HSE06 + SOC run on interface of Ga₀.₅₆₂₅In₀.₄₃₇₅As with In₀.₂₅Ga₀.₇₅As₀.₅Sb₀.₅, pseudomorphic on In₀.₅Al₀.₅As(001) finished: conduction band discontinuity ΔE_c (positive if higher in In₀.₂₅Ga₀.₇₅As₀.₅Sb₀.₅) = 0.344 eV, valence band discontinuity ΔE_v (positive if higher in Ga0.5625In0.4375As) = -0.457 eV, calculated energy gap of Ga0.5625In0.4375As = 0.645 eV, calculated energy gap of In₀.₂₅Ga₀.₇₅As₀.₅Sb₀.₅ = 0.531 eV
HSE06 run on Cd₃Sr₅Sb₃F₇ (space group P4/nmm) finished: calculated direct band gap = 1.73 eV, calculated band gap with SOC = 1.50 eV